r²SCAN run on zeta′-Au5Sn finished: first moment of the normalized gold partial phonon density of states = 67 1/cm, first moment of the normalized tin partial phonon density of states = 94 1/cm
HSE06 with spin–orbit coupling run on KH2PO4 in No. 2, holes (remark: The holes are so heavy that they may hop rather than move in bands, which the calculation assumes) finished: thermoelectric power (TEP) at 900 K with doping of 1e+18 per cubic centimetre = 803 uV/K, thermoelectric power (TEP) at 900 K with doping of 1e+19 per cubic centimetre = 605 uV/K, thermoelectric power (TEP) at 900 K with doping of 1e+20 per cubic centimetre = 406 uV/K, thermoelectric power (TEP) at 900 K with doping of 1e+21 per cubic centimetre = 206 uV/K
r²SCAN run on Cu3AsSe2S2 in C2, at 300 K finished: cubic anharmonic force as a percentage of the harmonic force at classical thermal displacements = 25, percentage of the inverse lifetime of heat-carrying phonons due to four-phonon collisions = 11, coherence contribution to lattice thermal conductivity in percent = 3
r²SCAN run on SrHfO3 in No. 62 finished: specific heat capacity at room temperature = 0.330 J g⁻¹ K⁻¹
r2SCAN+rVV10 run on CuInSe2 in No. 115 finished: heat of formation = -0.54 eV/atom; vs experimental value: CuInSe2 (I-42d): formation enthalpy = -200 kJ/mol
r²SCAN run on MoP in I41md finished: averaged Mo self-IFC = 268 N/m, averaged P self-IFC = 229 N/m
HSE06 with spin–orbit coupling run on BaSrMgSb2 in No. 36 finished: Seebeck coefficient S of the undoped material at 600 K = -181 uV/K, Seebeck coefficient S of the undoped material at 900 K = -157 uV/K
r2SCAN+rVV10 run on BaCaZnP2 in No. 36 finished: first moment of the normalized barium partial phonon density of states = 86 1/cm, first moment of the normalized calcium partial phonon density of states = 194 1/cm, first moment of the normalized zinc partial phonon density of states = 131 1/cm, first moment of the normalized phosphorus partial phonon density of states = 234 1/cm